DFT results

r2SCAN on r2SCAN+rVV10 geometries predicts that the reaction Si-O + H2O → Si-OH + H-O of one molecule with one Si-O bond in phosphosilicate glass (PSG) with P:Si = 1:8 (Si₃₂P₄O₇₄ model) (at one 1.63 Å bond picked for a low transition state, with the attacked Si bonded to 4 O, and the leaving O to 2 Si at an angle of 126° to the bond) (remark: not checked against measurements; the glass is a bond-switching model) has an energy of the molecular precursor state relative to the gas-phase molecule plus the empty glass of -0.23 eV. r2SCAN predicts that P on O's site in bixbyite In2O3 (Ia-3) (net spin 1 μB at charge +2 and 0 μB at charge +1) (remark: it has rearranged away from the named sites; one charge is never the lowest (negative U); this method missed its lab check) has a trap level Et − Ev (2+/+) of 0.91 eV and a trap depth Ec − Et (2+/+) of 0.76 eV. transition-state theory on ωB97M-V//PBE0-D3(BJ) gives the gas-phase reaction Ti(NEtMe)4 + H2S → Ti(NEtMe)3(SH) + HNEtMe (remark: not checked against measurements; a lower saddle may have been missed; the barrier from the reactants' complex may be much higher) a base-10 logarithm of the per-molecule reaction rate in s⁻¹ at 200 °C and p(co-reactant) = 100 Pa of 0.1, a base-10 logarithm of the per-molecule reaction rate in s⁻¹ at 300 °C and p(co-reactant) = 100 Pa of 0.4 and a base-10 logarithm of the per-molecule reaction rate in s⁻¹ at 400 °C and p(co-reactant) = 100 Pa of 0.6. r2SCAN ΔSCF gives an O atom (of a hydroxyl; neighbours Ga at 1.97 Å (which has 5 O), Ga at 2.09 Å (5 O), Zn at 2.35 Å (5 O); H at 0.971 Å; 0.97 Å from the defect) at interstitial H (charge -1; as a hydroxyl; nearest metals Ga at 2.5 Å, Ga at 2.5 Å, Ga at 2.8 Å, Ga at 2.9 Å and In at 3.0 Å) in InGaZnO₄ in the amorphous phase (remark: a learned potential made the glass; metals trap two of the electrons, and in HSE06 such forms are almost never as stable as charge +1; includes a lasting rearrangement of the glass; without the cell's charged background, about 0.2 eV higher per unit of positive charge) an O 1s chemical shift in binding energy, referenced to the average of all O sites in the defect-free film of 1.19 eV. DD-PBE0 on HSE06 geometries gives Re on Si's site in α-quartz SiO2 (P3221) (charge -1, spin 2, about C2 symmetry) (remark: the ground state is unsure) a sum of O atomic spin populations of 0.72 electrons, a sum of Re atomic spin populations of 3.23 electrons and a sum of Si atomic spin populations of 0.04 electrons. RPBE//r2SCAN+rVV10 gives the reaction Mo(PhEt)2 → C16H19Mo* + H* (by C-H scission, on the surface's metal atoms; Mo(PhEt)2 = bis(ethylbenzene)molybdenum) on pristine (100) surface of TiN (1.16 nm² cell) (remark: r2SCAN+rVV10 missed its lab check on barriers; crowded by its periodic images) an activation barrier relative to the adsorbed state of 1.72 eV. RPBE predicts that copper vacancy diffusion in Cu (Fm-3m, no. 225) (path: a nearest-neighbour hop) has an Em of 0.69 eV. r2SCAN+rVV10//rev-vdW-DF2 gives the (10-10) face of Pd₂Si (P-62m, no. 189) (outer planes as cut: Pd/Pd/Si/Pd at depths of 0.0/1.2/1.5/1.9 Å) (remark: not checked against measurements) a surface energy per unit area (at mid-range chemical potentials) of 2.14 J/m2. transition-state theory with Eckart tunneling on PW6B95-D3(BJ)//ωB97X-D3(BJ) predicts that the gas-phase protolysis Ni(CH2CHCH2)Cp + HCl → NiCpCl + CH3CHCH2 (remark: the same calculation in ωB97M-V missed its lab check on rates; needs a change of spin, so may be far slower) has a log10 of the triplet-channel high-pressure limiting rate coefficient in cm³ molecule⁻¹ s⁻¹ at 100 °C of -21.7, a log10 of the triplet-channel high-pressure limiting rate coefficient in cm³ molecule⁻¹ s⁻¹ at 200 °C of -19.5, a log10 of the triplet-channel high-pressure limiting rate coefficient in cm³ molecule⁻¹ s⁻¹ at 300 °C of -18.1 and a log10 of the triplet-channel high-pressure limiting rate coefficient in cm³ molecule⁻¹ s⁻¹ at 400 °C of -17.1. r2SCAN + Boltzmann transport with a constant relaxation time predicts that Ba₅Al₅Pb (P-6m2, no. 187) (r2SCAN structure) (remark: this method missed its lab check on Hall coefficients for a constant mean free path) has a low-field ordinary Hall constant at 295 K for a field applied along the a direction (positive if hole-like) of 8.99 ×10⁻¹⁰ m³/C, an ordinary part of the weak-field Hall coefficient at 295 K for H//c (RH < 0 if electron-like) of -13.7 ×10⁻¹⁰ m³/C and an orientationally averaged weak-field ordinary Hall coefficient at 295 K of 1.44 ×10⁻¹⁰ m³/C. rev-vdW-DF2 predicts that solid Ru(C6H8)(C6H6) (C6H8 has SMILES C1=CCCC=C1) (molecular crystal, space group P212121, 4 formula units per primitive cell) has a mean Ru-C bond length of 2.204 Å, a shortest intermolecular H···H distance of 2.09 Å, an intermolecular d_min(C···H) of 2.73 Å, a shortest intermolecular C···C distance of 3.56 Å and an intermolecular d_min(Ru···C) of 4.25 Å. ωB97M-V/C-PCM//B3LYP-D4 gives Si–O bond scission in aqueous Si(OH)₃-OSiH₃, a molecular model of SiO₂, by H2O with the aid of H₃PO₄ (3 further explicit waters, etchant at 1 mol/L, associative path) (remark: this method missed its lab check) a complexation free energy at 25 °C (reactant complex minus separated reactants) of 9.3 kJ/mol, a G(TS1) − G(separated reactants) for Si–O formation at 25 °C of 63.8 kJ/mol, a G(first intermediate, adduct) − G(separated reactants) at 25 °C of 64.9 kJ/mol, a ΔG of TS2 vs. separated reactants (H transfer, 25 °C) of 77.3 kJ/mol, a free energy of intermediate 2 (an adduct) with respect to the isolated reactants at 25 °C of 76.7 kJ/mol and a ΔG(separated reactants → adduct IM3) at 25 °C of 87.1 kJ/mol.